DFT results

At the a calculation of effective masses (r²SCAN on HSE06's structure, without spin-orbit coupling) level, defect chalcopyrite HgAl2Se4 [I-4, no. 82] shows a lowest hole effective mass in any crystal direction of 1.35 mₑ, a maximum eigenvalue of the hole effective-mass tensor of 1.82 mₑ, an energy separation between the highest and second-highest valence bands at the VBM k-point of 0.00 eV, a smallest vertical gap to the next band up among states near the conduction band edge of 1.63 eV, a smallest energy separation to the next band among states near the valence band maximum of 0.00 eV and an average effective mass of the heavier carrier (r2SCAN) of 1.63 mₑ.

At the r²SCAN+D4 level, Cd2At2IO9(IO3) [P21, no. 4] shows a signed distance to the hull of all other phases (positive above) of 10 meV atom⁻¹.

According to r²SCAN, LiHg3 [Pm-3m, no. 221] has a volume per atom of 21.8 Å^3/atom.

At the r²SCAN level, K5Ba5Cu12Te20 [P4mm] shows a magnetic moment of 0.00 μ_B/atom.

At the r²SCAN level, PdO2 [Pnnm] (temperature: 300) shows a lattice thermal conductivity along the most conductive direction at 300 K (BTE, r2SCAN) of 138.88 W/(m·K), a κ_lat along the lowest-conductivity axis (T = 300 K, r²SCAN) of 77.36 W/(m·K), a κL,max/κL,min (r2SCAN, 300 K) of 1.8, an average LTC at 300 K excluding isotope scattering, from r2SCAN Boltzmann transport calculations of 110.70 W/(m·K), a r2SCAN average phonon linewidth-to-frequency ratio at 300 K of 0.3 % and an off-diagonal share of the lattice thermal conductivity at 300 K from r2SCAN Boltzmann transport of 0.0 %.

At the linear response in PBEsol level, YbPdTl [P-62m, no. 189] shows an electron-phonon coupling parameter λel-ph of 0.26.

According to HSE06, Cd3Co2O6 [C2/m] has a calculated Eg of 2.50 eV.

According to r²SCAN, Y4RuGa [P21/m, no. 11] has a root mean square Fermi velocity of 2.43 10⁵ m/s.

According to r²SCAN, YAlC [Cmcm, no. 63] has a volumetric mass density of 3.95 g/cc, a signed distance to the hull of all other phases (positive above) of 181 meV atom⁻¹ and a total density of states (TDOS) at EF of 0.19 per eV per atom.

According to PBEsol, quasi-harmonic to first order, Ca4Pd7Ge6 [Im-3m, no. 229] has a mean linear thermal expansivity at 300 K calculated with the PBEsol functional of 17.5 ×10⁻⁶ K⁻¹, an average linear thermal expansion coefficient from 300 to 1000 K calculated with PBEsol of 18.2 ×10⁻⁶ K⁻¹, a thermodynamic Gruneisen parameter γth from PBEsol at T = 300 K of 2.09 and a thermal pressure coefficient αK_T at 300 K (PBEsol) of 4.67 MPa/K.

At the PBEsol, harmonic level, double perovskite Ba2ScSbO6 (element: Sb) shows a Sb RMS thermal displacement per Cartesian direction at 298 K from PBEsol of 0.049 Å.

According to GW (G0W0@r²SCAN), NaInS2 [R-3m, no. 166] has a calculated Eg of 3.28 eV. Experimentally, it has a band gap of 2.3 eV.

At the r²SCAN, for the best-conducting or the mean polarisation level, Zr5In2C3 [R-3m, no. 166] shows a lowest plasmon resonance energy (max-conductivity or avg. polarization) of 15.84 eV.

According to HSE06, Li5Ta5W3O24 [R3, no. 146] has a calculated Eg of 4.51 eV.

According to r²SCAN, of the electrons alone, at long wavelengths, YB3O6 [P63/m, no. 176] has a refractive index n of 1.509 and a birefringence Δn of 0.071.

According to optB86b-vdW, TeSe2 [P-3m1, no. 164] has a magnetic moment of 0.00 μ_B/atom.